First-principles data

crystal; symmetry; system; method; remark; result
K2GeSe3; P-1; As on Se's site, site 2i at 0.28 0.96 0.47, in the growth that favours it most; r2SCAN+rVV10 with HSE06 band edges; -; formation energy with Fermi level in mid gap 1.16 eV
Mn2SSe2; R-3m, #166; -; r2SCAN+rVV10; -; "layer net moment 8 μB per formula unit; layer thickness between outermost nuclei 5.91 Å; layer strain when freed -0.5 %; layer spacing in the crystal 8.91 Å; shortest contact between layers 3.67 Å"
ZnMgPN3; Cmc2_1, #36; configurationally random alloy; r2SCAN meta-GGA; -; volume 10.6 Å³/atom
4H-SiC; P63mc; F on C's site next to interstitial F; HSE06 hybrid DFT; at or just beyond a band edge in HSE06; "transition level above valence band (0/-1) 3.20 eV; transition level below conduction band (0/-1) -0.06 eV"
La3O3Sn; C2/m, #12; (001) surface, outermost layer O, subsurface La; r2SCAN meta-GGA; -; work function 1.64 eV
La2O3; P-3m1; Sn migration by the interstitial mechanism, hexagonal, charge 0; HSE06 hybrid DFT; -; migration barrier (within the (0 0 1) plane) 0.61 eV
uranyl selenite (UO2(SeO3)); P2_1/m, #11; (10-1) surface, outermost layer 2 O, subsurface O2Se, from the bulk band edges; HSE06 hybrid DFT; -; ionization energy 9.12 eV
Bi2O6PdZr; C2, #5; point defect O(i); r2SCAN with HSE06 band edges; further charges may be stable; "unpaired electrons (charge 0) 0.00; unpaired electrons (charge -1) 1; unpaired electrons (charge -2) 0.00"
F6LaSc; Fm-3m, #225; (110) surface, outermost layer 2 F, subsurface LaScF2, from the bulk band edges; r2SCAN meta-GGA; -; ionization energy 10.17 eV
AlBi2In; I-42d, #122; (001) surface, outermost layer 2 Bi, subsurface InAl; r2SCAN+rVV10; -; work function 4.67 eV
Mg4Te3S; Pmn21; interstitial S; r2SCAN+rVV10 with HSE06 band edges; -; "transition level above valence band (+1/0) 0.66 eV; transition level below conduction band (+1/0) 2.68 eV; transition level above valence band (0/-1) 2.04 eV; transition level below conduction band (0/-1) 1.29 eV; transition level above valence band (-1/-2) 2.11 eV; transition level below conduction band (-1/-2) 1.22 eV"
Mg0.125Cu0.875WO4; P2/c, #13; configurationally random alloy; HSE06 hybrid DFT; The cell didn't keep the structure that is given, since it was strained by 7%, so its values are those of a distorted form; computed band gap 3.30 eV
BGSe (BaGa4Se7); Pc, #7; (010) surface, outermost layer half a layer of Se, subsurface BaGaSe, from the bulk band edges; r2SCAN+rVV10; -; ionization energy 6.16 eV
barium magnesium tetrafluoride (BaMgF4); Cmc2_1, #36; point defect H(i), growth conditions giving the lowest defect formation energy; r2SCAN with HSE06 band edges; -; formation energy with Fermi level in mid gap 0.99 eV
BeSiAsP; I212121; self-trapped electron; r2SCAN meta-GGA; no self-trapped carrier was found; trapping energy 0.00 eV
Rb2CuTaSe4; Fddd; Ta vacancy; HSE06 hybrid DFT; further charges may be stable; "transition level above valence band (+1/0) 1.26 eV; transition level below conduction band (+1/0) 1.65 eV; transition level above valence band (0/-1) 1.53 eV; transition level below conduction band (0/-1) 1.38 eV"